First-principles data

* monoclinic gallia, K incorporated on the Ga sublattice, octahedral Ga site, charge -2, no free-carrier scattering, 1e20 defects/cm³, averaged over directions: HSE06 (partly with r2SCAN force constants) + T-matrix and Boltzmann transport (remark: the same calculation in r2SCAN missed its lab check on dopants that give free carriers; the defect's scattering is probably a little low) κ_lat at 300 K with the defect modeled as a pure force-constant perturbation 12.7 W/(m·K)
* migration of copper in the plane of the coincidence interface between Ir(111) and the Ti-terminated (111) face of TiN, matched at 16:13 surface cells, rotated by 13.9°, TiN strained by 0.8% and 0.8%: r2SCAN (remark: this method missed its lab check; an idealized interface; metastable, as the host can rebuild around the defect) Q = E_f + E_m along [-101] (E_f = 0 if no defect must form) 3.78 eV, Q = E_f + E_m along [1-21] (E_f = 0 if no defect must form) 3.78 eV, activation energy difference relative to bulk diffusion, along the easiest direction -0.24 eV, segregation-corrected activation energy difference, Q_gb + E_seg − Q_bulk (easiest direction) -0.52 eV
* indium mononitride (space group P6_3mc), wurtzite structure, in tension along [0001], other stresses relaxed: PBEsol true stress at 15% tensile strain 24.3 GPa, true stress at 16.5% tensile strain 24.6 GPa, true stress at 17% tensile strain 24.6 GPa, true stress at 17.5% tensile strain 24.4 GPa, true stress at 18.1% tensile strain 24.1 GPa, true stress at 18.8% tensile strain 23.6 GPa
* wurtzite ZnO (space group P63mc), Y on Zn's site, charge +1: HSE06 (partly with r2SCAN force constants) + T-matrix (remark: not checked against measurements; the defect's scattering is probably a little low; a charged defect's resonance can depend on the cell's size) lowest frequency of resonant phonon scattering, identified from phase shifts, sharp or broad 1.9 THz
* (Ga, F) co-substituted perovskite BaZrO3 (1 Ga on Zr sites and 1 F on O sites per 8 formula units), lowest arrangement found, stress-free, space group P4: r2SCAN+rVV10 (remark: not checked against measurements) O-projected weight of the valence band edge 0.99, relative contribution of Zr orbitals to the CB edge 0.89, relative contribution of Ba orbitals to the CB edge 0.06, relative contribution of O orbitals to the CB edge 0.05
* the aqueous equilibrium [Zr(OH)2(H2O)6]²⁺ + C2H4O2 ⇌ [Zr(C2H3O2)(OH)(H2O)5]²⁺ + 2 H2O, ligand, in any protonation state: acetate: ωB97M-V/SMD//B3LYP-D4 with 12 explicit outer waters (remark: not checked against measurements, and ωB97M-V/SMD's mean absolute error on binding constants is 2.5 log units) decadic logarithm of K_eq at 25 °C 3.3, standard reaction Gibbs energy at 25 °C -18.9 kJ mol⁻¹
* rhodium monosilicide (space group Pnma), unsupported (010) film with a thickness of 0.31 nm, made, 2 atomic layers, 300 K, current along [001]: r2SCAN (remark: not checked against measurements; very sensitive to the Fermi level) ballistic electrical conductance per unit transverse length 1.70 G₀/nm, Sharvin conductance per unit area 0.427 ×10¹⁵ S/m², ballistic conductance per area normalized to the bulk value 1.78, conductivity ratio σ/σ_bulk assuming equal, constant relaxation times 1.73
* amorphous Ga-Zn-O with Ga:Zn = 1:5, Zn atom (neighbours O at 1.94, 1.95 and 2.01 Å; H at 1.61 Å; nearest metal Zn at 2.93 Å; 1.61 Å from the defect) at interstitial H (charge -1; as H on metal; nearest metals Zn at 1.6 Å, Ga at 1.7 Å, Ga at 3.1 Å, Zn at 3.2 Å and Zn at 3.4 Å): HSE06 ΔSCF on r2SCAN geometries (remark: not checked against measurements; a learned potential made the glass; usually not the lowest form at this charge; without the cell's charged background, about 0.2 eV higher per unit of positive charge) Zn 2p XPS binding energy shift vs. the mean over Zn atoms in the defect-free film 0.04 eV
* baddeleyite (zirconium oxide), Ga incorporated on the Zr sublattice neighboring N incorporated on the O sublattice, charge +1, spin 1/2, on the O site with 3 Zr at a mean 2.09 Å, about C1 symmetry, nucleus: N with 1 O at 1.38 Å, 1 Ga at 1.93 Å and 2 Zr at 2.23 to 2.95 Å, part of the defect and with the most spin: r2SCAN on HSE06 geometries (remark: this charge is never the stable one) ¹⁴N NQCC -5.66 MHz, site spin magnetisation (Voronoi-cell integration) 0.771 electrons
* the aqueous cleavage of the Si-Si bond of SiH-Si at a corner of a ten-atom cage cut from silicon and capped with H, as on a (111) face (a cluster model of silicon) by NH2O⁻, 3 further explicit waters, etchant at 1 mol/L, associative path: ωB97M-V/C-PCM//B3LYP-D4 (remark: this method missed its lab check) complexation free energy at 25 °C (reactant complex minus separated reactants) 34.4 kJ mol⁻¹, ΔG‡(TS1) vs. separated reactants (Si–O formation, 25 °C) 34.0 kJ mol⁻¹, ΔG(INT1, adduct) at 25 °C relative to separated reactants 1.2 kJ mol⁻¹, free energy of intermediate 2, with the bond cleaved and a new group on the centre, relative to the isolated reactants at 25 °C 30.2 kJ mol⁻¹, G(TS3, H transfer) − G(isolated reactants) at 25 °C 67.5 kJ mol⁻¹, G_rel of the product complex (25 °C, reference: infinitely separated reactants) -40.8 kJ mol⁻¹
* Rh substituting for one Ta atom at a depth of 3.3 Å in Si-terminated TaSi2(10-12): r2SCAN+rVV10 on rescaled rev-vdW-DF2 geometries (remark: the same calculation in rev-vdW-DF2 missed its lab check on pure metals) reaction energy ΔE for host + Rh(s) → Rh-substituted host + Ta(s) 0.61 eV, energy change on moving the impurity to this site from an equivalent site 4.2 Å below the surface -0.42 eV
* aqueous oxidation of the Si(OH)2-Si back bond at an edge site of an H-capped Si10 cluster modelling silicon (100), by H2O2 with F⁻, 3 further explicit waters, etchant at 1 mol/L, its parts already together, multistep oxidation: PBE0-D3(BJ)/SMD//B3LYP-D4 (remark: this method missed its lab check) G_rel of the product complex (25 °C, reference: infinitely separated reactants) -491.1 kJ mol⁻¹
* RuAl (space group Pm-3m), free-standing 1.12 nm thick (111) film, 13 atomic layers, both faces Al-terminated, 300 K, current along [10-1], by projection on atomic spheres: r2SCAN fraction of the ballistic conductance carried by layer 3 from the top (Al) 0.6 %
* antipolar orthorhombic (Pbca) HfO2 with Y on 6.25% of the cation sites and H on 3.12% of the anion sites, stress-free, one quasi-random Hf30Y2O62H2 cell: LDA (remark: not checked against measurements) ΔE vs. Pca2_1 -14.8 meV per formula unit
* V_S–F pair near the amorphous Al2O3/1L MoS2 heterointerface, 1.5 Å into the monolayer MoS2 from interface 1: r2SCAN+rVV10 (remark: one site in one model; a broken-symmetry spin state; not checked against measurements) energy gain on capture of a free F atom (positive if bound) without change of the charge state -1 4.04 eV, E_b relative to an isolated F atom (positive if bound), E_F at the conduction-band minimum of monolayer MoS2 4.04 eV
* hexagonal lanthanum(III) oxide (space group P-3m1), Co incorporated on the La sublattice, net spin 5 μB at charge +1 and 4 μB at charge 0: HSE06 (1+/0) CTL above the VBM 1.01 eV, (1+/0) CTL below the CBM 4.23 eV
* the aqueous equilibrium [Ti(H2O)6]³⁺ + C3H2O4²⁻ ⇌ [Ti(C3H2O4)(H2O)4]⁺ + 2 H2O, ligand, in any protonation state: malonate: PBE0-D3(BJ)/SMD//B3LYP-D4 with no outer waters (remark: the same calculation in ωB97M-V/SMD missed its lab check; the method's mean absolute error on like measurements is 10.0 log units) base-10 logarithm of the binding constant K at 25 °C 25.7
* magnesium aluminium oxide spinel, Gd incorporated on the Mg sublattice: DD-RSH-CAM (remark: a lower state may be missing; a further charge may be stable; this method missed its lab check) lowest charge state that is stable -1 e
* splitting of the SiHF-Si bond by NH2O⁻ at a (100)-type edge atom of a water-solvated ten-atom silicon cage with dangling bonds saturated by hydrogen, 3 further explicit waters, etchant at 1 mol/L, associative path: ωB97M-V/C-PCM//B3LYP-D4 (remark: this method missed its lab check; another path, with a much lower barrier, may be taken instead) maximum Gibbs energy rise from the reactants or any minimum to a later transition state at 25 °C 52.6 kJ mol⁻¹, log10 of the per-bond transition state theory rate in s⁻¹ at 25 °C in 1 M etchant 3.6
* the second transition state in the aqueous oxidation of the Si-Si bond of Si(OH)3-Si(SiH3)2GeH3 (a cluster model of SiGe) by peracetic acid, 3 further explicit waters, etchant at 1 mol/L, multistep oxidation; at this point: H transfer: B3LYP-D4/C-PCM length of the Si–Si bond to the leaving group 2.369 angstrom, magnitude of the imaginary vibrational frequency 542 1/cm
* amorphous In-Ga-O with In:Ga = 2:1, Ga atom (neighbours O at 1.91, 1.91, 1.91 and 2.12 Å; H at 1.67 Å; nearest metal In at 3.13 Å; 1.67 Å from the defect) at an O vacancy holding two H (charge 0; as two H on metals; the missing O was bonded to 1 In and 2 Ga; nearest metals Ga at 1.9 Å, Ga at 2.0 Å, In at 2.5 Å, In at 3.1 Å and In at 3.3 Å): LAK on r2SCAN geometries (remark: such values missed their lab check; a learned potential made the glass; the sign means little, as η is near 1) ⁷¹Ga C_Q -15.4 MHz, electric-field-gradient (EFG) asymmetry η 0.95
* hydroxylated m-HfO2(-111) (2.3 terminal OH and 2.3 μ-OH per nm²), band of the Mo-O stretch of O bonded to Hf and Mo (one mode per cell) at the reacting site after the step O-MoO2Cl* + H2O → O-MoO2(OH)* + HCl (earlier: MoO2Cl2 binds at O-H and loses Cl as HCl), 1.3 nm² cell: rev-vdW-DF2 (remark: not checked against measurements; the product may have lower forms) integrated IR absorption intensity per cell, polarised along the surface normal 25 km/mol
* breaking of the Al-O bond in a cluster model of Al2O3, Al(OH)F(H2O)-OAl(OH)2(H2O), on reaction with HCl in the aqueous phase, 3 further explicit waters, etchant at 1 mol/L, its parts already together, a path on which the metal first binds the new group: r2SCAN-D4/SMD//B3LYP-D4 (remark: this method missed its lab check; includes the metal's uptake of water; the metal may hold too few waters; forms with a further bridge, which can be much lower, were left out) relative free energy of TS2 at 25 °C (Al-O cleavage, separated reactants taken as zero) -1.1 kJ mol⁻¹
* Pt(acac) + O → Pt(CH3C(O)CHC(CH2)O) + OH, all species adsorbed, on Pt(111), acac: acetylacetonate: harmonic transition-state theory on rev-vdW-DF2 (remark: this method missed its lab check on barriers; the barrier may be too low, as DFT didn't follow the whole path) log10 of the forward rate constant in site⁻¹ s⁻¹ at 200 °C and unit coverages 1.2, log10 of the forward rate constant in site⁻¹ s⁻¹ at 300 °C and unit coverages 2.9, log10 of the forward rate constant in site⁻¹ s⁻¹ at 400 °C and unit coverages 4.1, log10 of the reverse rate constant in s⁻¹ at 300 °C, per site at unit coverages 2.5
* clean Si0.5Ge0.5(100)-p(2×2) with buckled dimers, C atom (bonded to H and 2 C, and to Si of the surface) of intact adsorbed RuCp2, coverage 0.82 per nm²: HSE06 ΔSCF on r2SCAN+rVV10 geometries (remark: its lab check passed, but had no case like this; one random arrangement of the alloy; partly dissociated, with a bond stretched by over 18%) C 1s binding energy (referenced to the vacuum level of the adsorbate-free surface, calibrated to one measured line) 289.28 eV
* substitutional Mn at the Al site of the Σ5 (210)[001] symmetric tilt grain boundary in CsCl-type NiAl, substituting on the most compressed Al site, one solute atom per 0.73 nm²: r2SCAN (remark: not checked against measurements) impurity segregation energy with respect to a substitutional lattice site in bulk NiAl (negative if bound) 0.01 eV
* Al3Ir (space group P6_3/mmc), unsupported (0001) film with a thickness of 1.16 nm, made, 9 atomic layers, both faces Al-terminated and cut 1.32 Å above the next Al/Ir layer: RPBE on rescaled r2SCAN geometries (remark: not checked against measurements) formation energy per atom relative to the parent bulk crystal at 0 K 0.213 eV atom⁻¹, surface excess energy based on nominal area at 0 K 1.27 J m⁻²
* bixbyite In2O3 (space group Ia-3), Zn on In's site next to a vacancy of In, on the In site with 6 O neighbours at a mean 2.18 Å and the In site with 6 O neighbours at a mean 2.19 Å, net spin 3 μB at charge +1 and 2 μB at charge 0: r2SCAN (remark: the same atoms are lower as another defect; the spin is unsure; such energies were too low in their lab check) vertical emission energy for recombination of a conduction band electron with the defect in charge state +1 0.98 eV
* diamond cubic Si (space group Fd-3m), As on Si's site next to S on Si's site, charge 0, spin 1/2, about Cs symmetry, nucleus: Si with 4 Si at 2.35 to 2.37 Å, 3.75 Å from the atom with the most spin, mean of 2 alike: r2SCAN on HSE06 geometries (remark: the cell is far too small for this state; the isotropic part lacks core polarization) ²⁹Si isotropic hyperfine coupling constant -18.1 MHz, anisotropic HF interaction constant b for ²⁹Si (defined by A∥ = a + 2b) -0.95 MHz
* silicon carbodiimide nitride (space group Aea2), Rh incorporated on the C sublattice, with chemical potentials relative to the elements of 0 eV for Rh and 0 eV for C: r2SCAN with HSE06 band edges (remark: the host itself is unstable; the chemical potentials are unsure; not converged with the cell's size; the defect may not keep this charge in a larger cell; not checked against measurements) formation energy (charge +2, Fermi level at VBM) 4.28 eV
* carbon (space group Fd-3m), Tc on a lattice site, net spin 1 μB at charge 0 and 0 μB at charge -1: HISS (remark: such values missed their lab check) vertical emission energy for recombination of a conduction band electron with the defect in charge state 0 2.54 eV, vertical optical ionization energy, electron to the conduction band, initial charge state -1 2.59 eV, vertical emission energy for recombination of a valence band hole with the defect in charge state -1 3.43 eV, vertical hole photoionization energy of the defect in charge state 0 3.48 eV
* HfF4 (100), ligand transfer F* + AlCl(CH3)2 → CH3* + AlFCl(CH3), which hands CH3 to a top Hf atom (originally bonded to 6 F; already with 2 CH3 in place of as many F), 1.52 nm² cell: ωB97M-V//r2SCAN+rVV10 (remark: r2SCAN+rVV10 missed its lab check on barriers; a lower path may exist; other bonds change too; the barrier may be largely the molecule's release from another site) transition-state energy relative to the adsorbed products 1.23 eV